| Compound | Space group | Case | Functional | Result |
|---|---|---|---|---|
| brookite titanium dioxide | No. 61 | (001)-plane biaxial strain: +1.5% | CHGNet 0.3.0 (machine-learned potential) | energy difference ΔE with respect to the unstrained lattice 3.450 meV atom⁻¹; mean biaxial stress (tension positive) 3.400 GPa |
| cubic Fe₁₃Ge₃ | No. 221 | (001)-plane biaxial strain: +0.75% | MACE-MPA-0 (machine-learned potential) | energy difference ΔE with respect to the unstrained lattice 0.790 meV atom⁻¹; mean biaxial stress (tension positive) 1.415 GPa |
| monoclinic Cs₃Tl₂GaO₆ | No. 12 | (010)-plane biaxial strain: -0.75% | r2SCAN | energy difference ΔE with respect to the unstrained lattice 0.854 meV atom⁻¹; mean biaxial stress (tension positive) -0.944 GPa |
| Mg3Pb4S7 | R-3m | +0.75% shear strain between [1-100] and [0001] | PET-MAD-S 1.6 (machine-learned potential) | energy difference ΔE with respect to the unstrained lattice 0.198 meV atom⁻¹; shear component of the stress tensor 0.358 GPa |
| Pb3STeSe | C2/m | +1.2% biaxial strain in the (100) plane | r2SCAN | energy difference ΔE with respect to the unstrained lattice 1.710 meV atom⁻¹; mean biaxial stress (tension positive) 0.754 GPa |
| monoclinic Na₅NpO₆ | No. 12 | (100)-plane biaxial strain: +2.25% | r2SCAN+D3(BJ)+SOC | energy difference ΔE with respect to the unstrained lattice 5.117 meV atom⁻¹; mean biaxial stress (tension positive) 2.808 GPa |
| tetragonal Fe₄CoPd₂Ni | No. 139 | +2.4% biaxial strain in (001), no Poisson relaxation | PBEsol | energy difference ΔE with respect to the unstrained lattice 17.82 meV atom⁻¹; mean biaxial stress (tension positive) 9.399 GPa |
| monoclinic CaTiGe₂O₇ | No. 5 | (001)-plane biaxial strain: +0.5% | MACE-MPA-0 (machine-learned potential) | energy difference ΔE with respect to the unstrained lattice 0.342 meV atom⁻¹; mean biaxial stress (tension positive) 0.856 GPa |